Simulation summary

| Formula | Symmetry | Method | Colour CIELAB (L*) | Colour CIELAB (a*) | Colour CIELAB (b*) | Colour CIELAB (C*) |
|---|---|---|---|---|---|---|
| Sn2Sc2Ba2O | I4/mmm | r2SCAN | 69 | -2 | 2 | 3 |
| Au6MgCa2 | P-3m1 | r2SCAN | 88 | -3 | 10 | 10 |
| Rh2Si | Pnma | r2SCAN | 80 | 0.00 | 5 | 5 |
| Ti2ZrB6 | P6/mmm | r2SCAN | 79 | 0.00 | 5 | 5 |